Relaxed structures from a DFT study of an adatom of Cr on free-standing monolayer 1T-HfS2

They can include metastable forms and reference structures, such as a clean host or a free molecule. Learned potentials proposed many of the starting structures, and made any amorphous part.

A slab (CrHf36S72, charge +2, net moment 4 μB), relaxed in HSE06:
109
Lattice="21.8967 0 0 -10.9484 18.9631 0 0 0 19" pbc="T T F"
S 1.887 1.063 7.509
S 20.024 1.052 7.521
S 0 4.215 7.546
S 9.145 13.638 7.511
S 12.753 13.654 7.54
S 10.96 16.847 7.474
S -7.276 16.894 7.546
S 7.28 16.898 7.529
S 5.521 1.076 7.591
S 9.133 1.063 7.64
S 12.774 1.064 7.646
S 16.382 1.077 7.594
S 3.681 4.214 7.578
S 7.321 4.209 7.629
S 14.588 4.207 7.643
S 18.218 4.211 7.591
S -1.835 7.373 7.565
S 1.833 7.373 7.558
S 5.496 7.363 7.587
S 9.138 7.356 7.626
S 12.77 7.359 7.636
S 16.405 7.364 7.603
S -3.659 10.534 7.574
S -0.003 10.538 7.562
S 3.656 10.531 7.559
S 7.314 10.51 7.578
S 10.952 10.481 7.586
S 14.585 10.517 7.597
S -5.48 13.7 7.573
S -1.827 13.707 7.576
S 1.822 13.707 7.569
S 5.475 13.698 7.552
S -3.641 16.878 7.602
S 0 16.877 7.608
S 3.64 16.882 7.596
S 10.956 4.208 7.658
Hf 0.016 0.073 8.782
Hf -9.067 15.765 8.823
Hf 9.072 15.75 8.79
Hf 18.14 0.064 8.948
Hf 3.752 0.066 8.962
Hf -1.828 3.198 8.982
Hf 1.837 3.201 8.977
Hf -3.645 6.335 9.011
Hf 0.002 6.338 8.98
Hf 3.652 6.335 8.998
Hf -5.462 9.475 9.017
Hf -1.82 9.485 8.997
Hf 1.822 9.484 8.988
Hf 5.464 9.473 8.999
Hf 10.943 12.521 8.96
Hf -7.274 12.615 9.006
Hf -3.638 12.636 8.998
Hf 0 12.637 8.999
Hf 3.638 12.633 8.983
Hf 7.271 12.611 8.981
Hf -5.44 15.794 9.009
Hf -1.813 15.796 9.021
Hf 1.816 15.793 9.015
Hf 5.443 15.788 8.99
Hf 7.342 0.001 9.074
Hf 10.949 0.003 9.071
Hf 5.499 3.199 9.059
Hf 9.134 3.165 9.093
Hf 12.768 3.164 9.102
Hf 16.406 3.2 9.079
Hf 7.304 6.318 9.052
Hf 10.95 6.309 9.091
Hf 14.596 6.319 9.067
Hf 9.104 9.441 9.054
Hf 12.793 9.443 9.067
Hf 3.607 18.959 9.082
S 0.006 2.054 10.353
S 3.631 2.098 10.432
S 18.278 2.08 10.435
S -1.809 5.256 10.428
S 1.818 5.26 10.423
S -3.638 8.431 10.445
S 0.003 8.424 10.423
S 3.643 8.432 10.433
S -5.476 11.599 10.445
S -1.825 11.589 10.433
S 1.831 11.588 10.425
S 5.478 11.598 10.426
S 9.124 11.606 10.431
S 12.76 11.611 10.443
S -3.661 14.745 10.447
S 0.003 14.738 10.449
S 3.668 14.742 10.434
S -7.348 14.776 10.388
S 7.351 14.77 10.36
S 10.924 14.764 10.4
S -9.164 17.92 10.399
S -5.505 17.91 10.447
S 5.517 17.901 10.438
S 9.202 17.872 10.387
S 7.288 2.105 10.5
S 10.949 2.096 10.522
S 14.615 2.099 10.51
S 5.457 5.281 10.475
S 9.114 5.274 10.512
S 12.784 5.274 10.52
S 16.447 5.279 10.49
S 7.281 8.436 10.473
S 10.946 8.438 10.496
S 14.616 8.437 10.488
S -1.823 17.889 10.493
S 1.828 17.884 10.494
Cr 10.944 16.861 11.526

A slab (CrHf36S72, charge +2, net moment 4 μB), relaxed in HSE06:
109
Lattice="21.8967 0 0 -10.9484 18.9631 0 0 0 19" pbc="T T F"
S 1.902 1.091 7.415
S 19.99 1.1 7.42
S 10.953 16.77 7.414
S -0.006 4.201 7.544
S 7.308 16.869 7.549
S 5.528 1.09 7.572
S 9.132 1.071 7.638
S 12.767 1.072 7.638
S 16.379 1.087 7.581
S 3.717 4.243 7.552
S 7.329 4.225 7.638
S 18.196 4.235 7.578
S -1.843 7.374 7.584
S 1.837 7.376 7.571
S 5.502 7.374 7.613
S 16.402 7.371 7.634
S -3.666 10.533 7.605
S -0.005 10.538 7.58
S 3.66 10.53 7.588
S 7.314 10.513 7.614
S 10.954 10.503 7.637
S 14.587 10.52 7.634
S 9.132 13.622 7.552
S 12.768 13.629 7.569
S -5.489 13.693 7.601
S -1.833 13.702 7.591
S 1.822 13.701 7.583
S 5.48 13.686 7.575
S -7.328 16.874 7.586
S -3.654 16.872 7.603
S -0.005 16.873 7.609
S 3.642 16.873 7.589
S 10.954 4.22 7.668
S 14.582 4.223 7.652
S 9.139 7.365 7.656
S 12.77 7.366 7.666
Hf 21.885 0.008 8.519
Hf 18.165 0.03 8.926
Hf 3.743 0.058 8.917
Hf 1.898 3.223 8.889
Hf 20.007 3.218 8.923
Hf 9.107 15.705 8.889
Hf 12.77 15.691 8.913
Hf 0.004 6.343 8.98
Hf -3.66 6.353 9.045
Hf 3.665 6.357 9.021
Hf -1.822 9.492 9.014
Hf 1.822 9.493 9.005
Hf 5.473 9.482 9.038
Hf -3.643 12.643 9.024
Hf -0.002 12.644 9.016
Hf 3.639 12.64 9.007
Hf 7.276 12.611 9.024
Hf -5.466 15.798 9.013
Hf -1.822 15.797 9.026
Hf 1.818 15.796 9.019
Hf 5.458 15.789 8.986
Hf 3.617 18.957 9.05
Hf 7.338 -0.002 9.057
Hf 10.951 -0.001 9.063
Hf 5.523 3.197 9.057
Hf 9.14 3.168 9.098
Hf 12.763 3.166 9.102
Hf 16.382 3.185 9.072
Hf 7.314 6.332 9.083
Hf 10.951 6.319 9.114
Hf 14.589 6.328 9.1
Hf -5.472 9.48 9.059
Hf 9.122 9.463 9.083
Hf 12.775 9.463 9.095
Hf -7.277 12.609 9.054
Hf 10.942 12.58 9.055
S 0.033 2.016 10.302
S 9.222 17.925 10.304
S -9.235 17.97 10.325
S 3.61 2.1 10.393
S 18.296 2.081 10.408
S -1.804 5.228 10.419
S 1.82 5.23 10.4
S 0.004 8.411 10.436
S 1.824 11.588 10.445
S -7.345 14.78 10.429
S 3.667 14.755 10.44
S 7.332 14.773 10.403
S 10.936 14.786 10.392
S -5.524 17.933 10.431
S 5.521 17.913 10.424
S 7.284 2.101 10.499
S 10.95 2.091 10.523
S 14.615 2.09 10.505
S 5.454 5.271 10.485
S 9.116 5.268 10.532
S 12.781 5.264 10.539
S 16.447 5.263 10.503
S -3.631 8.429 10.477
S 3.635 8.429 10.459
S 7.283 8.437 10.504
S 10.945 8.435 10.531
S 14.613 8.436 10.52
S -5.467 11.6 10.484
S -1.823 11.59 10.453
S 5.467 11.6 10.461
S 9.112 11.604 10.486
S 12.772 11.604 10.497
S 0 14.746 10.455
S -3.668 14.76 10.457
S -1.831 17.897 10.487
S 1.833 17.894 10.482
Cr -10.922 18.942 11.586

A slab (CrHf36S72, charge +1, net moment 5 μB), relaxed in HSE06:
109
Lattice="21.8967 0 0 -10.9484 18.9631 0 0 0 19" pbc="T T F"
S 1.862 1.078 7.371
S 5.499 1.074 7.449
S 20.032 1.078 7.378
S -0.002 4.207 7.447
S -5.478 13.689 7.449
S 9.127 13.666 7.448
S 12.768 13.665 7.445
S 10.947 16.813 7.368
S -7.305 16.861 7.432
S 7.303 16.862 7.442
S 9.13 1.066 7.48
S 12.77 1.066 7.485
S 16.399 1.073 7.46
S 3.677 4.225 7.454
S 7.31 4.22 7.491
S 10.95 4.219 7.505
S 14.588 4.22 7.498
S 18.219 4.225 7.462
S -1.833 7.372 7.462
S 1.831 7.372 7.46
S 5.487 7.372 7.481
S 9.129 7.37 7.501
S 12.769 7.37 7.503
S 16.411 7.371 7.485
S -3.656 10.529 7.463
S 0 10.533 7.456
S 3.657 10.53 7.464
S 7.306 10.524 7.479
S 10.948 10.521 7.487
S 14.591 10.522 7.477
S -1.825 13.696 7.452
S 1.827 13.697 7.455
S 5.479 13.691 7.456
S -3.645 16.865 7.451
S 0.002 16.866 7.463
S 3.647 16.865 7.459
Hf 0.001 0 8.629
Hf 3.692 0.014 8.833
Hf 18.204 0.014 8.845
Hf 1.858 3.191 8.842
Hf 20.038 3.191 8.848
Hf 9.115 15.758 8.836
Hf 12.783 15.758 8.83
Hf 7.316 -0.001 8.897
Hf 10.948 0 8.91
Hf 14.58 -0.002 8.907
Hf 5.496 3.173 8.914
Hf 9.131 3.164 8.932
Hf 12.767 3.164 8.937
Hf 16.401 3.173 8.923
Hf -3.657 6.337 8.909
Hf 0 6.333 8.881
Hf 3.657 6.337 8.903
Hf 7.305 6.325 8.932
Hf 10.948 6.321 8.946
Hf 14.592 6.325 8.937
Hf -5.474 9.482 8.909
Hf -1.824 9.487 8.89
Hf 1.824 9.487 8.889
Hf 5.475 9.482 8.908
Hf 9.123 9.474 8.929
Hf 12.774 9.474 8.93
Hf -7.289 12.628 8.894
Hf -3.645 12.641 8.883
Hf 0 12.642 8.886
Hf 3.645 12.641 8.887
Hf 7.289 12.628 8.898
Hf 10.948 12.617 8.908
Hf -5.464 15.797 8.866
Hf -1.821 15.8 8.884
Hf 1.821 15.8 8.888
Hf 5.464 15.797 8.877
S 0.002 2.077 10.265
S 3.627 2.091 10.299
S 7.291 2.097 10.347
S 18.27 2.093 10.309
S 1.821 5.25 10.311
S -1.818 5.251 10.315
S 5.464 5.265 10.349
S -3.642 8.432 10.338
S 0 8.422 10.322
S 3.642 8.429 10.336
S -5.47 11.598 10.33
S -1.825 11.591 10.321
S 1.824 11.59 10.322
S 5.471 11.596 10.333
S 9.121 11.6 10.344
S 12.777 11.601 10.342
S -0.001 14.748 10.32
S -7.311 14.763 10.298
S -3.658 14.754 10.312
S 3.656 14.753 10.319
S 7.313 14.762 10.305
S 10.951 14.776 10.294
S -9.145 17.921 10.256
S -5.492 17.912 10.3
S -1.83 17.901 10.332
S 1.827 17.901 10.337
S 5.492 17.912 10.312
S 9.151 17.921 10.262
S 10.947 2.097 10.361
S 14.604 2.098 10.356
S 9.119 5.265 10.371
S 12.776 5.266 10.374
S 16.433 5.266 10.356
S 7.292 8.433 10.358
S 10.948 8.434 10.369
S 14.605 8.435 10.36
Cr -10.942 18.957 11.632

A slab (CrHf36S72, net moment 4 μB), relaxed in HSE06:
109
Lattice="21.8967 0 0 -10.9484 18.9631 0 0 0 19" pbc="T T F"
S 16.412 1.049 7.55
S 10.939 10.528 7.549
S 1.824 1.047 7.582
S 20.075 1.043 7.563
S 5.483 1.058 7.573
S 9.121 1.053 7.574
S 12.771 1.051 7.562
S 0.001 4.204 7.575
S 3.65 4.209 7.578
S 7.297 4.211 7.574
S 10.945 4.212 7.564
S 14.595 4.21 7.555
S 18.25 4.207 7.557
S -1.825 7.371 7.56
S 1.824 7.371 7.566
S 5.473 7.373 7.567
S 9.12 7.374 7.562
S 12.768 7.374 7.554
S 16.422 7.374 7.55
S -3.653 10.536 7.56
S -0.001 10.534 7.562
S 3.648 10.535 7.564
S 7.297 10.535 7.563
S 14.593 10.54 7.557
S -5.482 13.701 7.574
S -1.828 13.696 7.566
S 1.824 13.695 7.564
S 5.475 13.696 7.564
S 9.111 13.702 7.558
S 12.766 13.703 7.563
S 7.298 16.843 7.558
S -7.305 16.859 7.582
S -3.654 16.859 7.578
S -0.002 16.856 7.567
S 3.649 16.854 7.563
S 10.94 16.851 7.613
Hf -0.006 0.032 8.987
Hf 3.695 0.026 8.984
Hf 7.321 -0.001 9.02
Hf 10.959 0.005 9
Hf 14.598 0.001 8.997
Hf 18.219 0 8.968
Hf 1.823 3.177 9.015
Hf 5.485 3.18 9.02
Hf 9.135 3.167 9.006
Hf 12.783 3.167 8.992
Hf 16.425 3.159 8.996
Hf 20.054 3.163 9.01
Hf -0.01 6.322 8.996
Hf 3.648 6.33 8.999
Hf 7.308 6.327 9
Hf 10.959 6.327 8.992
Hf 14.597 6.321 8.985
Hf 18.236 6.317 8.993
Hf -1.832 9.477 8.994
Hf 1.821 9.483 8.996
Hf 5.474 9.485 8.996
Hf 9.124 9.481 8.997
Hf 12.773 9.484 8.996
Hf 16.413 9.473 8.993
Hf -3.654 12.633 8.995
Hf 0 12.638 8.996
Hf 3.653 12.644 8.996
Hf 7.302 12.641 8.994
Hf 10.934 12.617 8.967
Hf 14.591 12.625 9.009
Hf -9.099 15.781 8.987
Hf -5.46 15.793 9.014
Hf -1.817 15.797 8.999
Hf 1.828 15.801 8.996
Hf 5.475 15.806 8.994
Hf 9.1 15.79 9.012
S -0.001 2.105 10.447
S 3.655 2.106 10.44
S 7.304 2.11 10.443
S 10.954 2.108 10.434
S 14.599 2.107 10.43
S 18.239 2.109 10.43
S -1.828 5.269 10.434
S 1.822 5.272 10.439
S 5.474 5.276 10.441
S 9.127 5.272 10.434
S 12.776 5.269 10.429
S 16.421 5.271 10.427
S -3.652 8.427 10.425
S -0.003 8.428 10.428
S 3.648 8.43 10.432
S 7.298 8.431 10.433
S 10.949 8.43 10.43
S 14.6 8.426 10.427
S -5.474 11.585 10.433
S -1.827 11.586 10.428
S 1.824 11.588 10.43
S 5.475 11.589 10.431
S 9.127 11.587 10.433
S 12.771 11.58 10.43
S -7.301 14.749 10.446
S -3.647 14.745 10.439
S 0.001 14.746 10.432
S 3.65 14.749 10.432
S -5.472 17.914 10.44
S -1.817 17.905 10.441
S 1.826 17.908 10.433
S 5.475 17.914 10.434
S 7.299 14.749 10.451
S 10.964 14.677 10.485
S -9.076 17.937 10.484
S 9.069 17.959 10.485
Cr 10.926 16.843 11.451

A slab (CrHf36S72, net moment 6 μB), relaxed in HSE06:
109
Lattice="21.8967 0 0 -10.9484 18.9631 0 0 0 19" pbc="T T F"
S 1.822 1.051 7.548
S 5.488 1.062 7.535
S 9.126 1.056 7.547
S 16.411 1.061 7.546
S 3.649 4.213 7.543
S 7.302 4.216 7.546
S 10.95 4.214 7.542
S 18.246 4.212 7.55
S 5.475 7.374 7.547
S 9.125 7.373 7.548
S 12.774 7.373 7.548
S 0 10.535 7.545
S 3.65 10.537 7.549
S 7.302 10.536 7.543
S 10.949 10.521 7.539
S 14.596 10.536 7.543
S -1.826 13.695 7.548
S 1.826 13.697 7.55
S -7.302 16.857 7.546
S -3.651 16.858 7.541
S 0.001 16.859 7.548
S 3.652 16.86 7.547
S 12.773 1.055 7.551
S 20.069 1.051 7.557
S -0.003 4.211 7.559
S 14.598 4.215 7.552
S -1.825 7.374 7.552
S 1.823 7.374 7.55
S 16.422 7.374 7.551
S -3.65 10.536 7.55
S -5.478 13.696 7.554
S 5.477 13.701 7.556
S 9.127 13.699 7.551
S 12.77 13.697 7.55
S 7.301 16.861 7.556
S 10.947 16.857 7.586
Hf 3.7 0.03 8.94
Hf 10.948 12.584 8.949
Hf -0.001 0.041 8.96
Hf 7.318 0.001 8.988
Hf 10.948 0.004 8.981
Hf 14.578 0.002 8.996
Hf 18.197 0.03 8.958
Hf -1.832 3.179 8.994
Hf 1.832 3.178 8.988
Hf 5.485 3.178 8.988
Hf 9.127 3.163 8.984
Hf 12.77 3.163 8.988
Hf 16.412 3.178 8.997
Hf -3.651 6.327 8.985
Hf 0 6.327 8.985
Hf 3.65 6.327 8.98
Hf 7.301 6.32 8.979
Hf 10.949 6.318 8.985
Hf 14.596 6.32 8.982
Hf -5.471 9.479 8.981
Hf -1.823 9.483 8.985
Hf 1.824 9.483 8.983
Hf 5.471 9.478 8.979
Hf 9.115 9.465 8.991
Hf 12.782 9.465 8.99
Hf -7.288 12.627 8.988
Hf -3.645 12.64 8.982
Hf 0 12.641 8.983
Hf 3.645 12.64 8.981
Hf 7.288 12.627 8.986
Hf -9.087 15.782 8.957
Hf -5.455 15.801 8.985
Hf -1.82 15.802 8.978
Hf 1.82 15.802 8.981
Hf 5.455 15.801 8.992
Hf 9.088 15.782 8.962
S 0.001 2.101 10.433
S 3.656 2.102 10.407
S 7.301 2.109 10.424
S 10.947 2.106 10.418
S 14.595 2.109 10.431
S 18.241 2.105 10.419
S -1.824 5.27 10.424
S 1.826 5.268 10.42
S 5.475 5.272 10.418
S 9.122 5.269 10.416
S 12.774 5.27 10.419
S 16.421 5.274 10.424
S -3.65 8.43 10.425
S 0 8.428 10.42
S 3.65 8.428 10.423
S 7.295 8.425 10.419
S 10.949 8.427 10.426
S 14.601 8.427 10.421
S -5.473 11.589 10.42
S -1.826 11.59 10.418
S 1.826 11.59 10.418
S 5.474 11.588 10.418
S 9.129 11.586 10.411
S 12.767 11.585 10.411
S -3.649 14.75 10.417
S 3.647 14.748 10.421
S -7.304 14.753 10.429
S -0.001 14.75 10.422
S 7.304 14.751 10.432
S -9.067 17.941 10.445
S -5.476 17.917 10.406
S -1.822 17.908 10.418
S 1.819 17.908 10.422
S 5.474 17.917 10.417
S 10.949 14.69 10.451
S 9.074 17.939 10.455
Cr 10.956 16.859 11.465

A slab (CrHf36S72, net moment 6 μB), relaxed in HSE06:
109
Lattice="21.8967 0 0 -10.9484 18.9631 0 0 0 19" pbc="T T F"
S 1.868 1.079 7.392
S 20.031 1.077 7.383
S 10.948 16.813 7.372
S 5.495 1.069 7.461
S 9.129 1.06 7.489
S 12.769 1.06 7.486
S 16.402 1.071 7.466
S 0.003 4.216 7.461
S 3.673 4.227 7.457
S 7.307 4.22 7.493
S 10.949 4.217 7.491
S 14.591 4.22 7.494
S 18.222 4.229 7.458
S -1.829 7.378 7.481
S 1.83 7.378 7.478
S 5.482 7.376 7.491
S 9.125 7.373 7.494
S 12.772 7.373 7.497
S 16.416 7.376 7.49
S -3.651 10.534 7.489
S 0.001 10.537 7.484
S 3.652 10.534 7.488
S 7.301 10.529 7.482
S 10.949 10.526 7.49
S 14.596 10.528 7.484
S -5.472 13.691 7.477
S -1.823 13.696 7.485
S 1.824 13.696 7.487
S 5.474 13.692 7.474
S 9.127 13.668 7.462
S 12.771 13.667 7.457
S -7.298 16.862 7.458
S -3.645 16.861 7.471
S 0.001 16.86 7.487
S 3.646 16.86 7.472
S 7.303 16.862 7.46
Hf -0.001 -0.001 8.641
Hf 12.781 15.762 8.848
Hf 3.691 0.016 8.862
Hf 7.313 0.002 8.917
Hf 10.948 0.001 8.922
Hf 14.582 -0.001 8.916
Hf 18.206 0.015 8.862
Hf 1.858 3.188 8.859
Hf 5.493 3.171 8.922
Hf 9.127 3.161 8.93
Hf 12.767 3.161 8.931
Hf 16.403 3.171 8.923
Hf 20.04 3.188 8.853
Hf -3.655 6.333 8.918
Hf 0.001 6.33 8.901
Hf 3.657 6.331 8.917
Hf 7.303 6.323 8.93
Hf 10.947 6.319 8.934
Hf 14.591 6.323 8.932
Hf -5.474 9.481 8.923
Hf -1.823 9.485 8.918
Hf 1.826 9.484 8.918
Hf 5.474 9.481 8.923
Hf 9.122 9.474 8.929
Hf 12.772 9.474 8.93
Hf -7.29 12.631 8.913
Hf -3.645 12.643 8.916
Hf 0.001 12.644 8.923
Hf 3.646 12.642 8.916
Hf 7.289 12.63 8.914
Hf 10.948 12.62 8.918
Hf -5.466 15.8 8.897
Hf -1.823 15.804 8.916
Hf 1.823 15.803 8.917
Hf 5.466 15.799 8.899
Hf 9.116 15.761 8.853
S -0.003 2.081 10.287
S 3.629 2.094 10.318
S 18.267 2.096 10.316
S -1.822 5.247 10.33
S 1.82 5.25 10.329
S -0.001 8.418 10.348
S -7.317 14.761 10.328
S -3.659 14.753 10.345
S 3.658 14.753 10.345
S 7.316 14.761 10.331
S 10.949 14.769 10.309
S -9.15 17.917 10.281
S -5.492 17.913 10.328
S 5.492 17.914 10.331
S 9.149 17.92 10.279
S 7.294 2.103 10.364
S 10.947 2.102 10.363
S 14.602 2.102 10.364
S 5.469 5.265 10.361
S 9.121 5.266 10.366
S 12.773 5.266 10.369
S 16.427 5.265 10.358
S -3.647 8.426 10.36
S 3.647 8.426 10.361
S 7.296 8.43 10.362
S 10.948 8.43 10.37
S 14.599 8.43 10.363
S -5.476 11.593 10.354
S -1.827 11.588 10.354
S 1.827 11.589 10.356
S 5.474 11.593 10.353
S 9.122 11.595 10.356
S 12.773 11.595 10.353
S 0 14.751 10.358
S -1.828 17.907 10.358
S 1.827 17.907 10.355
Cr 0.002 0.001 11.628

A slab (CrHf36S72, charge -1, net moment 3 μB), relaxed in r2SCAN+rVV10:
109
Lattice="21.7999 0 0 -10.8999 18.8793 0 0 0 19" pbc="T T F"
S 12.718 1.049 7.629
S 16.349 1.049 7.616
S 19.99 1.05 7.615
S 1.817 1.055 7.633
S 5.452 1.057 7.632
S 9.083 1.052 7.638
S 0.002 4.192 7.636
S 3.636 4.196 7.643
S 7.268 4.197 7.646
S 10.899 4.196 7.639
S 14.533 4.194 7.627
S 18.171 4.192 7.624
S -1.815 7.34 7.634
S 1.819 7.341 7.643
S 5.452 7.342 7.649
S 9.083 7.342 7.645
S 12.713 7.342 7.636
S 16.35 7.341 7.627
S -3.634 10.489 7.632
S 0.003 10.489 7.639
S 3.637 10.489 7.645
S 7.268 10.488 7.645
S 10.893 10.484 7.632
S 14.529 10.492 7.632
S -5.456 13.64 7.64
S -1.816 13.637 7.634
S 1.82 13.636 7.639
S 5.455 13.636 7.64
S 9.077 13.633 7.635
S 12.708 13.635 7.631
S -7.27 16.79 7.632
S -3.637 16.784 7.634
S 0.002 16.782 7.632
S 3.639 16.779 7.628
S 7.269 16.775 7.618
S 10.892 16.785 7.636
Hf -9.066 15.723 9.036
Hf 7.272 18.877 9.044
Hf -0.001 0.009 9.065
Hf 3.645 0.016 9.058
Hf 10.909 0.001 9.068
Hf 1.811 3.141 9.075
Hf 5.453 3.146 9.085
Hf 9.092 3.14 9.078
Hf 12.73 3.14 9.067
Hf 16.362 3.133 9.064
Hf 19.978 3.128 9.071
Hf -0.007 6.284 9.075
Hf 3.633 6.289 9.081
Hf 7.274 6.29 9.083
Hf 10.911 6.291 9.077
Hf 14.537 6.286 9.065
Hf 18.162 6.28 9.07
Hf -1.822 9.436 9.072
Hf 1.816 9.441 9.078
Hf 5.454 9.443 9.083
Hf 9.086 9.439 9.086
Hf 12.72 9.442 9.079
Hf 16.344 9.434 9.07
Hf -3.635 12.587 9.069
Hf 0.001 12.593 9.074
Hf 3.639 12.598 9.079
Hf 7.27 12.595 9.079
Hf 10.892 12.569 9.058
Hf 14.533 12.583 9.084
Hf -5.446 15.735 9.085
Hf -1.814 15.741 9.074
Hf 1.826 15.744 9.075
Hf 5.464 15.747 9.075
Hf 9.076 15.729 9.068
Hf -3.633 18.876 9.081
Hf 3.652 18.877 9.066
S 0.002 2.086 10.529
S 3.634 2.095 10.519
S 7.27 2.095 10.521
S 10.908 2.095 10.514
S 14.542 2.094 10.511
S 18.166 2.099 10.511
S -1.816 5.239 10.51
S 1.814 5.241 10.515
S 5.451 5.244 10.522
S 9.088 5.242 10.518
S 12.725 5.241 10.513
S 16.354 5.242 10.506
S -3.633 8.389 10.507
S -0.002 8.389 10.511
S 3.633 8.391 10.519
S 7.268 8.391 10.523
S 10.905 8.39 10.521
S 14.54 8.387 10.512
S -5.446 11.537 10.512
S -1.817 11.537 10.508
S 1.817 11.539 10.514
S 5.453 11.541 10.519
S 9.088 11.538 10.522
S 12.723 11.532 10.513
S -7.274 14.688 10.521
S -3.631 14.681 10.513
S 0.002 14.685 10.511
S 3.639 14.687 10.514
S 7.278 14.689 10.533
S -5.442 17.829 10.513
S -1.81 17.828 10.515
S 1.821 17.83 10.51
S 5.451 17.832 10.513
S 10.917 14.614 10.569
S -9.014 17.852 10.569
S 9.016 17.871 10.563
Cr 10.888 16.789 11.385

A slab (CrHf36S72, charge -1, net moment 3 μB), relaxed in r2SCAN+rVV10:
109
Lattice="21.7999 0 0 -10.8999 18.8793 0 0 0 19" pbc="T T F"
S 9.083 1.049 7.63
S 12.719 1.049 7.63
S 1.811 1.055 7.625
S 5.454 1.051 7.624
S 16.347 1.052 7.625
S 19.99 1.055 7.625
S 0 4.192 7.641
S 3.632 4.194 7.637
S 7.267 4.195 7.629
S 10.901 4.196 7.632
S 14.535 4.195 7.63
S 18.169 4.194 7.637
S -1.816 7.342 7.638
S 1.817 7.342 7.637
S 5.449 7.344 7.63
S 9.085 7.344 7.629
S 12.717 7.344 7.63
S 16.352 7.343 7.631
S -3.633 10.49 7.638
S 0 10.489 7.639
S 3.635 10.49 7.638
S 7.268 10.492 7.637
S 10.901 10.485 7.623
S 14.534 10.491 7.637
S -5.452 13.637 7.642
S -1.817 13.636 7.638
S 1.818 13.636 7.638
S 5.454 13.638 7.642
S 9.077 13.639 7.625
S 12.726 13.639 7.624
S -7.264 16.774 7.625
S -3.635 16.781 7.638
S 0.001 16.781 7.632
S 3.636 16.782 7.638
S 7.266 16.774 7.625
S 10.901 16.782 7.69
Hf 3.641 0.004 9.047
Hf 18.159 0.006 9.046
Hf 10.901 12.578 9.046
Hf 0.001 0.037 9.071
Hf 7.261 -0.001 9.074
Hf 10.9 0.006 9.069
Hf 14.539 -0.001 9.075
Hf 1.826 3.144 9.082
Hf 5.446 3.143 9.073
Hf 9.082 3.147 9.064
Hf 12.718 3.147 9.065
Hf 16.354 3.144 9.074
Hf 19.975 3.145 9.082
Hf 0.001 6.287 9.075
Hf 3.639 6.291 9.074
Hf 7.272 6.291 9.067
Hf 10.9 6.296 9.064
Hf 14.529 6.291 9.068
Hf 18.162 6.292 9.074
Hf -1.818 9.439 9.076
Hf 1.819 9.439 9.075
Hf 5.455 9.437 9.074
Hf 9.086 9.446 9.073
Hf 12.715 9.446 9.074
Hf 16.346 9.437 9.075
Hf -3.639 12.59 9.076
Hf 0.001 12.589 9.076
Hf 3.64 12.59 9.075
Hf 7.274 12.581 9.082
Hf 14.527 12.581 9.082
Hf -9.052 15.716 9.071
Hf -5.448 15.742 9.082
Hf -1.816 15.739 9.075
Hf 1.817 15.739 9.075
Hf 5.449 15.742 9.082
Hf 9.052 15.715 9.07
S 0 2.102 10.528
S 3.641 2.099 10.518
S 7.267 2.099 10.508
S 10.901 2.099 10.509
S 14.534 2.098 10.509
S 18.16 2.099 10.518
S -1.817 5.246 10.517
S 1.818 5.246 10.517
S 5.451 5.247 10.51
S 9.084 5.245 10.509
S 12.717 5.245 10.509
S 16.35 5.247 10.511
S -3.633 8.391 10.512
S 0.001 8.391 10.512
S 3.634 8.392 10.512
S 7.266 8.39 10.51
S 10.901 8.392 10.508
S 14.535 8.39 10.511
S -5.449 11.536 10.518
S -1.816 11.538 10.513
S 1.818 11.538 10.513
S 5.451 11.537 10.517
S 9.087 11.532 10.518
S 12.714 11.532 10.518
S -7.263 14.683 10.528
S -3.631 14.685 10.518
S 0.001 14.684 10.513
S 3.633 14.685 10.518
S 7.264 14.683 10.527
S -5.446 17.837 10.519
S -1.814 17.831 10.512
S 1.815 17.831 10.512
S 5.447 17.837 10.518
S 10.9 14.615 10.565
S -9.023 17.867 10.566
S 9.023 17.866 10.564
Cr 10.9 16.782 11.377
